Computed values

At the HSE06 hybrid DFT level, Ba2VO4 (I4/mmm) (+3% biaxial strain in the (100) plane) shows a V/N of 15.7 Å³/atom.

At the r2SCAN meta-GGA level, ScZr3C (Pm-3m, cubic) shows a V/N of 20.0 Å³/atom.

According to HSE06 hybrid DFT, NaRhF6 (R-3, rhombohedral) has a V/N of 13.9 Å³/atom.

At the r2SCAN meta-GGA level, ordered CuAlTe0.5Se0.5S (P1, triclinic) shows a V/N of 21.2 Å³/atom.